First-principles data

When the crystalline PtW/a-HfSiO₄ interface, interfacial oxygen 4.5 nm⁻² is calculated with r²SCAN with HSE06 band edges (remark: a learned potential made the glass; doubtful), the ΦBp is 3.651 eV.
We ran r²SCAN with HSE06 band edges on the crystalline Zr₃WN₄/a-ZrO₂ interface, interfacial oxygen 7 nm⁻² (remark: a learned potential made the glass; doubtful) and found that its ΦBp is 3.628 eV.
When the CuMo/a-Al₂O₃ interface is calculated with r²SCAN with HSE06 band edges (remark: a learned potential made the glass; doubtful), the ΦBp is 4.42 eV.
Experiment gives Ni on ZrO2 (cubic) a Schottky barrier for holes of 3.76 eV (single crystal, (001) face, yttria-stabilised, about 0.5 monolayer Al at interface, XPS). When the crystalline Ni/a-ZrO₂ interface is calculated with r²SCAN with HSE06 band edges (remark: a learned potential made the glass; doubtful), the ΦBp is 3.353 eV.
We ran r²SCAN with HSE06 band edges on the largely disordered Zr₃Au/a-HfO₂ interface, interfacial oxygen 7 nm⁻² (remark: a learned potential made the glass; doubtful) and found that its ΦBp is 4.372 eV.
When the Be₃W/a-HfO₂ interface is calculated with r²SCAN with HSE06 band edges (remark: a learned potential made the glass; doubtful), the ΦBp is 4.201 eV.
When the a-LaO₁.₀₉N₀.₂₇–GaN interface is calculated with r²SCAN with hybrid band edges (remark: a learned potential made the glass), the hole tunneling barrier is -0.727 eV.
We ran r²SCAN with HSE06 band edges on the W₃Sc/a-ZrO₂ interface (remark: a learned potential made the glass; doubtful) and found that its ΦBp is 4.226 eV.
We ran r²SCAN with HSE06 band edges on the Mn₃Lu/a-HfSiO₄ interface (remark: a learned potential made the glass; doubtful) and found that its ΦBp is 5.069 eV.
When the a-Ti₀.₆Tb₀.₄O₁.₈–4H-SiC interface is calculated with r²SCAN with hybrid band edges (remark: a learned potential made the glass; 4f levels left out), the hole tunneling barrier is 2.172 eV.
When crystalline HfVN2 on amorphous Al2O3 with 7 O/nm² between them is calculated with r²SCAN with HSE06 band edges (remark: a learned potential made the glass; doubtful), the ΦBp is 2.835 eV.
We ran r²SCAN with HSE06 band edges on the crystalline Ru₃Ta/a-ZrO₂ interface, interfacial oxygen 2 nm⁻² (remark: a learned potential made the glass; doubtful) and found that its ΦBp is 3.559 eV.
We ran r²SCAN with HSE06 band edges on the Ru₃La/a-Al₂O₃ interface (remark: a learned potential made the glass; doubtful) and found that its ΦBp is 4.841 eV.
We ran r²SCAN with HSE06 band edges on the crystalline Zr₃NbN₄/a-HfO₂ interface, interfacial oxygen 4.5 nm⁻² (remark: a learned potential made the glass; doubtful) and found that its ΦBp is 3.503 eV.
When the a-Zn₀.₉Y₀.₁O₁.₀₅–4H-SiC interface is calculated with r²SCAN with hybrid band edges (remark: a learned potential made the glass), the hole tunneling barrier is 1.811 eV.
When the a-Ga₀.₆Dy₀.₄O₁.₅–GaN interface is calculated with r²SCAN with hybrid band edges (remark: a learned potential made the glass; 4f levels left out), the hole tunneling barrier is 1.396 eV.
When crystalline W3Pd on amorphous ZrO2 with 2 O/nm² between them is calculated with r²SCAN with HSE06 band edges (remark: a learned potential made the glass; doubtful), the ΦBp is 3.74 eV.
When the PtW/a-Al₂O₃ interface is calculated with r²SCAN with HSE06 band edges (remark: a learned potential made the glass; doubtful), the ΦBp is 3.676 eV.
When the largely disordered AgAl/a-Al₂O₃ interface, interfacial oxygen 4.5 nm⁻² is calculated with r²SCAN with HSE06 band edges (remark: a learned potential made the glass; doubtful), the ΦBp is 4.483 eV.
We ran r²SCAN with HSE06 band edges on crystalline RuZn on amorphous HfO2 (remark: a learned potential made the glass; doubtful) and found that its ΦBp is 3.442 eV.
We ran r²SCAN with HSE06 band edges on the crystalline Ti₃MoC₄/a-ZrO₂ interface, interfacial oxygen 4.5 nm⁻² (remark: a learned potential made the glass; doubtful) and found that its ΦBp is 4.153 eV.
When the a-ScYO₃–4H-SiC interface is calculated with r²SCAN with hybrid band edges (remark: a learned potential made the glass), the hole tunneling barrier is 2.399 eV.
When the crystalline ScZrN₂/a-HfO₂ interface, interfacial oxygen 2 nm⁻² is calculated with r²SCAN with HSE06 band edges (remark: a learned potential made the glass; doubtful), the ΦBp is 3.766 eV.
When crystalline TaYN2 on amorphous Al2O3 with 4.5 O/nm² between them is calculated with r²SCAN with HSE06 band edges (remark: a learned potential made the glass; doubtful), the ΦBp is 4.418 eV.